Computed values

Within r2SCAN on HSE06 geometries, a defect pair of substitutional silicon and an interstitial hydrogen atom in alpha-germanium (at the measured lattice, charge 0, spin 1/2, about C3v symmetry, nucleus: Ge with 1 H at 1.74 Å and 3 Ge at 2.41 to 2.42 Å, with the most spin) (remark: this charge is never the stable one; probably depends on the cell's size; the isotropic part lacks core polarization) is found to have an isotropic ⁷³Ge hyperfine constant of -62.5 MHz and a ⁷³Ge axial hyperfine parameter b (defined by A∥ = a + 2b) of -11.9 MHz.